We ran r2SCAN on TlAlS2 (thallium aluminum sulfide) in C2/c, no. 15 and found that its density is 4.78 g/cm³, its energy above competing phases is 28 meV/atom and its cohesive energy is 3.92 eV/atom. We ran r2SCAN on BaMgPt intermetallic in Pnma, no. 62 and found that its net magnetic moment is 0.00 μB/atom. When lithium zinc vanadate in R3, no. 146 is calculated with r2SCAN, the density is 3.43 g/cm³, the energy above competing phases is -20 meV/atom and the cohesive energy is 5.05 eV/atom. In experiments on LiZnVO4 (spinel, Fd-3m), the density is 4.34 g/cm³ (high-pressure spinel form, X-ray density). When HfO2: polar orthorhombic HfO2 with 4 C and 1 N added, and 3 O removed, in charge state +1, structure 6b64e2 is calculated with PBEsol, the energy from the start is -6.51 eV. We ran r2SCAN on LaNdPt2InSnGe2 in Immm and found that its volume is 22.5 Å³/atom. We ran HSE06 on CaTiCl6 (calcium titanium chloride) in R-3, no. 148 and found that its theoretical band gap is 3.33 eV. When Pb2(SO3)(SO4) in Pm, no. 6 is calculated with r2SCAN, the net magnetic moment is 0.00 μB/atom. We ran r2SCAN+rVV10 on CsPt5GaPb2 intermetallic in P4/mmm, no. 123 and found that its net magnetic moment is 0.00 μB/atom. When TlMoO2(PO4) in Fddd, no. 70 is calculated with r2SCAN, the formation energy is -2.07 eV/atom. We ran PBEsol on CH3/Cl/SiH3-terminated Si(111) (1:1:1) at a strain of −1% and found that its grafting energy is -0.123 eV per site. We ran r2SCAN+rVV10 on a (0001)-oriented surface of PbMg2I6 (lead magnesium iodide) in P-31m, no. 162 and found that its surface energy is 0.09 J/m2. We ran HSE06 on KH4F5 in P4/nbm, no. 125 and found that its theoretical least direct gap is 10.02 eV. When FeCoP (iron cobalt phosphide) in Pnma, no. 62 is calculated with r2SCAN, the formation energy is -0.43 eV/atom. We ran r2SCAN on BaCaTi2O6 in R3m and found that its theoretical band gap is 2.77 eV. When SiC containing 1.2×10¹⁶ phosphorus atoms/cm³ at a strain of +0.44% is calculated with effective-mass theory with HSE06 parameters and dopant level, in ionisation statistics, the freeze-out temperature is 114 K. When BaAuGe (barium gold germanide) in P63/mmc, no. 194 is calculated with PBE, the volume is 28.8 Å³/atom. When a (100)-oriented surface of Li2PbZnO4 (lithium lead zinc oxide) in I-4, no. 82 is calculated with band alignment in G0W0 (on r2SCAN's bands), the ionisation energy by G0W0 at the most stable face is 8.73 eV and the electron affinity by G0W0 is 5.90 eV. When La2ThTe3 (lanthanum thorium telluride) in I4/mmm, no. 139 is calculated with r2SCAN+rVV10, the volume is 32.8 Å³/atom. We ran PBE on Th2Al intermetallic in I4/mcm, no. 140 and found that its volume is 28.2 Å³/atom. We ran r2SCAN on Sr3Zn2O4Cl2 in I4/mmm and found that its volume is 16.5 Å³/atom. We ran r2SCAN+rVV10 on SrHf(BO3)2 in R-3, no. 148 and found that its theoretical least direct gap is 5.92 eV. When PtTh2N2 (platinum thorium nitride) in P-3m1, no. 164 is calculated with r2SCAN, the volume is 19.7 Å³/atom. We ran r2SCAN on Ni3Sn-type lanthanum trialuminide and found that its density is 4.07 g/cm³, its energy above competing phases is -33 meV/atom, its cohesive energy is 4.17 eV/atom and its states at Fermi level is 0.38 per eV per atom. When it is measured, the density is 4.12 g/cm³ (X-ray density). We ran r2SCAN on Ho3Ni3C2 (holmium nickel carbide) in Imm2, no. 44 and found that its density is 9.13 g/cm³, its energy above competing phases is 99 meV/atom and its states at Fermi level is 0.46 per eV per atom.